Calculated properties

Formula  Case  Functional  Remark  Segregation energy from its most stable site in bulk Ru (negative if bound) [eV]
C interstitial at the asymmetric 64° (8 -9 1 12)/(3 2 -5 -18) grain boundary in hcp Ru  position 55 in the MLIP stability order of 106 sites (most stable = 1), coverage of 0.8 solute atoms per nm²  PBEsol  not checked against measurements  -0.68